DFT results

| Compound | Space group | System | Theory | Remark | Specific surface energy [J m-2] |
|---|---|---|---|---|---|
| Sc3Ru2Al | P4/mmm | (110) surface, 9.1 Å film | HSE06 hybrid DFT | doubtful: it includes the strain energy of another functional's geometry | 1.93 |
| V8Ru | I4/mmm | (101) surface, 11.2 Å film | DFT (PBEsol) | - | 3.07 |
| dibarium silicide | Pnma | (010) face, 10.5 Å thick | r2SCAN meta-GGA | - | 0.49 |
| Co₃CuAl₄ | P2/m | (110) face, 6.9 Å thick | MACE-MPA-0 (machine-learned potential) | - | 1.79 |
| KPbF₂Br | Cmcm | (110) face, 10.8 Å thick | DFT (PBEsol) | - | 0.25 |
| Ti₃V₂N₄ | C2/m | (001) face, 12.4 Å thick | PET-OMat-S (machine-learned potential) | - | 1.83 |
| Mg₄PtSi₂ | R-3m | (11-20) face, 8.8 Å thick | HISS | doubtful: it includes the strain energy of another functional's geometry | 0.94 |
| ordered Hf₀.₅Ti₀.₅Pd₂Al | P-6m2 | (11-20) face, 8.4 Å thick | r²SCAN+D3(BJ) | - | 2.22 |
| Sr₂NiGe | R3m | (11-20) face, 8.4 Å thick | HSE06 hybrid DFT | doubtful: it includes the strain energy of another functional's geometry | 0.66 |
| Hf₅N₄ | I4/m | (100) face, 10.6 Å thick | BEEF-vdW | doubtful: it includes the strain energy of another functional's geometry | 2.20 |
| MgYPd | P-62m | (10-10) surface, 6.4 Å film | PET-MAD-S 1.6 (machine-learned potential) | - | 1.25 |
| BaAg₂Al | P6₃/mmc | (10-10) face, 7.9 Å thick | DFT (PBEsol) | - | 0.95 |